| compound | space group | system | theory | remark | surface energy γ [J/m^2] |
|---|---|---|---|---|---|
| (100) Sc2Ti2Ge2N surface | #139 | 8.0 Å thick layer | HSE06 | doubtful: it includes the strain energy of another functional's geometry | 1.70 |
| (001) Ni6Cu5Al surface | #71 | 10.7 Å thick layer | r2SCAN+rVV10 | - | 2.50 |
| MgZnO2 | Pna21 | (100) surface, 14.1 Å film | BEEF-vdW | doubtful: it includes the strain energy of another functional's geometry | 1.23 |
| (010) Be2HgZnSe4 surface | #8 | 7.7 Å thick layer | r2SCAN | - | 0.24 |
| Ni2Si (dinickel silicide) | #225 | (111) facet, 12.1 Å thick layer | MACE-MPA-0 (machine-learned potential) | - | 1.42 |
| Nb4GaGe | P4/mcc | (101) surface, 8.0 Å film | r2SCAN+SOC | doubtful: it includes the strain energy of another functional's geometry | 2.24 |
| (11-20) HgInPSe surface | #160 | 12.6 Å thick layer | HSE06 | - | 0.39 |
| (110) HfTi4MoN6 surface | #12 | 8.6 Å thick layer | SOGGA | doubtful: it includes the strain energy of another functional's geometry | 2.36 |
| (010) La2IrPd surface | #11 | 4.4 Å thick layer | PET-MAD-S 1.6 (machine-learned potential) | - | 0.88 |
| (0001) VMo4 surface | #166 | 13.4 Å thick layer | HSE06 | doubtful: it includes the strain energy of another functional's geometry | 3.50 |
| Y2Sc2AlN5 | C2/m | (110) surface, 12.1 Å film | PBEsol | - | 2.22 |
| (110) Ba3Zn4Ge2 surface | #12 | 12.4 Å thick layer | HSE06 | doubtful: it includes the strain energy of another functional's geometry | 0.75 |